We ran DFT (r2SCAN) on an O atom (neighbours Ga at 1.84 Å (which has 3 O), Zn at 1.99 Å (4 O), In at 2.06 Å (6 O); 3.07 Å from the defect) at an O vacancy holding one H (charge 0; as H on metal; the missing O was bonded to 1 Ga and 2 Zn; nearest metals Ga at 1.8 Å, Zn at 1.9 Å, Zn at 2.1 Å, Zn at 2.8 Å and Zn at 3.8 Å) in InGaZnO4 (amorphous, low density, 5.24 g/cm³) (remark: not checked against measurements; a learned potential made the glass; it may ionize in a larger cell; this form is never the stable one in HSE06) and found that its A_iso(¹⁷O) is -64.0 MHz, its principal ¹⁷O hyperfine coupling constant of smallest magnitude is -45.0 MHz, its oxygen-17 principal hyperfine parameter A of intermediate magnitude is -45.0 MHz and its principal value of A(¹⁷O) with the largest magnitude is -102 MHz.